Calculated properties

Hf0.5Zr0.5O2/SiO2 on Si(001), Hf atom (bonded to 6 O at 1.97 to 2.41 Å; 4.3 Å from the defect's centre; 0.7 Å into the amorphous SiO2 from the SiO2/Hf0.5Zr0.5O2 interface nearest the channel's lower face) at interstitial H (charge +1; 2.8 Å into the amorphous SiO2 from the SiO2/Hf0.5Zr0.5O2 interface nearest the channel's lower face) in a stack by r2SCAN ΔSCF on HSE06 geometries (remark: atoms' shifts narrowly missed their lab check; one small model of the interface; without the defect, a final state kept from drawing electrons into an empty level; a final state kept from drawing electrons into an empty level; the frozen core made Hf's shifts 21% too large in test molecules) → Hf 4f core-level shift (CLS) referenced to the same atom in the defect-free cell 0.36 eV
otherwise H-passivated Si(001)-(2×1) surface, band of the rock of SiH3 bonded to Si (mixed with the motion of the slab's own bonds; Si-Cl stretch of Cl bonded to Si; 2 modes per cell) at the reacting site after the step SiH3Cl(g) → SiH3* + Cl* (at the two atoms of one dimer (bare Si and bare Si)), slab model with a cell area of 2.4 nm² by r2SCAN+rVV10 (remark: the product may have lower forms) → position of the band's lowest-lying mode in the harmonic approximation 520 cm-1, maximum harmonic wavenumber among the band's modes 536 cm-1, harmonic wavenumber ν̃ probed by a surface-normal electric field 536 cm-1, harmonic wavenumber for an electric field parallel to the surface 526 cm-1
AlN, Ca_Al–Hf_Al complex, charge 0, atom: Hf with 5 N at 1.98 to 2.84 Å, part of the defect by r2SCAN meta-GGA → ground-state Bader charge of Hf 2.21 e
reaction of Ti(OH)Br3 with H2O to form Ti(OH)2Br2 and HBr in the gas phase by ωB97M-V//ωB97X-D3(BJ) (remark: this method missed its lab check on activation energies) → singlet TS enthalpy relative to isolated reactants (T = 298 K) 32.4 kJ/mol
α-cristobalite SiO2(101) with 4.9 single silanols per nm², band of the rock of CH3 bonded to C (the lower in wavenumber of 2 such; one mode per cell) at the reacting site after the step O-H* + Hf(MeCp)2Me(OMe) → O-Hf(MeCp)Me(OMe)* + MeCpH, 1.6 nm² cell by DFT (PBEsol) (remark: not checked against measurements; the product may have lower forms; rough, from few k-points) → total in-plane IR intensity per cell (both components added) 0.5 km/mol
single Fe adatom at a triangular-microfacet step edge (B step) on the (111) face of Pd by transition-state theory on PBEsol (remark: the same calculation in r2SCAN+rVV10 missed its lab check on barriers; the adatom is metastable, as it's lower once it enters or rearranges the surface; the prefactor is assumed, and may be tenfold off; only a scale, as the barrier is under 3 kT) → single-path rate of adatom descent at the step via atomic exchange at 250 °C 2.9e+11 s⁻¹, single-path rate of adatom descent at the step via atomic exchange at 400 °C 4.9e+11 s⁻¹
bare Ru(0001), C atom (in C14H18Ru; bonded to 3 H and C; one of 2 alike) of reacted Ru(EtCp)2 (rearranged), coverage 0.99 per nm² by RPBE ΔSCF on r2SCAN+rVV10 geometries (remark: not checked against measurements; other products may be lower; the hole is probably overscreened in this small cell; a charge-transfer final state, so the main line may lie higher) → core-level C 1s binding-energy shift (relative to C bonded to 3 H and C in gaseous Ru(EtCp)2, after adding the adsorbate-free surface's work function) 0.12 eV
rutile GeO2 in P42/mnm, Cu_Ge center, charge 0, spin 3/2, about Cs symmetry, nucleus: O with 2 Ge at 1.97 to 2.02 Å and 1 Cu at 1.98 Å, 1.98 Å from the atom with the most spin by DD-PBE0 on HSE06 geometries → a_iso(¹⁷O) -33.1 MHz, ¹⁷O anisotropic hfi parameter (A∥ − a)/2 -39.2 MHz, ¹⁷O C_Q -11.2 MHz, Voronoi atomic spin population ρ 0.918 electrons
monoclinic HfO2 in P21/c, Se_O center, O3c site, q = 0, off-site Se by PBEsol (partly with r2SCAN force constants) + T-matrix (remark: not checked against measurements; the host's anharmonic force constants fit less well than usual) → lowest frequency of resonant phonon scattering, identified from phase shifts, sharp or broad 3.0 THz
Ni adatom defect in free-standing monolayer WTe2 (2H phase) by r2SCAN+rVV10 (remark: the same atoms are lower as another defect; not checked against measurements) → E_form (neutral, fcc Ni reference) 2.05 eV
RuTi in Pm-3m, Fe_Ti center, element-rich limits at μ_i = μ_i(pure element) or where a vacancy formation energy reaches zero, other compounds neglected by PBEsol on r2SCAN geometries (remark: not checked against measurements) → dissolution energy of Fe from bulk Fe (Ru-rich) 0.44 eV, dissolution energy of Fe from bulk Fe (Ti-rich) 1.95 eV
Mg_4 cluster on a 1T-HfS2 monolayer, before reaction with the surface by HSE06+D3(BJ)//r2SCAN+rVV10 (remark: the same calculation in r2SCAN+rVV10 missed its lab check; the program warned about an electronic state; the flat form isn't level) → ΔE(upright or heaped − flat-lying) -0.28 eV
Ta2O5 with an amorphous structure, one Kr atom, at one cell's bottleneck, in a ring of 8 Ta and 8 O atoms, centred 1.63 Å from the nearest atom of the undisturbed glass, closest contact Kr to O 2.58 Å, at the transition state by r2SCAN+rVV10 (remark: a learned potential made the glass; bonds of the glass change) → highest harmonic frequency of the guest (host atoms fixed) 240 cm-1, 2nd highest harmonic frequency of the guest (host atoms fixed) 140 cm-1
the gas-phase protolysis TiClI3 + HCl → TiCl2I2 + HI by CCSD(T)//ωB97X-D3(BJ) (remark: the same calculation in ωB97M-V missed its lab check on activation energies; its basis overbinds saddles with such heavy atoms, so the barrier is probably too low) → singlet TS enthalpy relative to isolated reactants (T = 298 K) 59.7 kJ/mol
the gas-phase dissociative ionization e⁻ + AlMe2(NC4H8) → AlMe(NC4H8)⁺ + CH3 + 2 e⁻, ligand: pyrrolidino by r2SCAN-D4//ωB97X-D3(BJ) (remark: not checked against measurements) → thermochemical onset at 0 K 9.54 eV
second intermediate in the aqueous cleavage of the Si-Si bond of SiH(OH)-SiH2 in the ring SiH(OH)(SiH2)5 (a cluster model of amorphous silicon) by F⁻, 3 further explicit waters, etchant at 1 mol/L, associative path; at this point: with the bond broken and a new group on the center by B3LYP-D4/C-PCM → r(Si–Si_leaving) 4.123 Å, Si–F distance to the incoming group 1.637 Å, angle of the new bond relative to the bond to the leaving group 103 °